Q: What does r2SCAN+rVV10 give for Tl3Ba2US6 (C2/m, no. 12)?
A: The E_hull is 11 meV/atom, the energy of cohesion is 4.49 eV/atom, the crystallographic density D_x is 6.13 g/cm3 and the energy of formation including the spin-orbit interaction is -1.463 eV/atom.

Task: estimate the r2SCAN result for beta-Ca2(SO4)2·H2O.
Answer: E_hull 25 meV/atom, energy of cohesion 4.78 eV/atom and crystallographic density D_x 2.68 g/cm3
Experiment gives CaSO4(H2O)0.5 (alloy, β-hemihydrate) a density of 2.637 g/cm³ (metastable, annealed 3 days).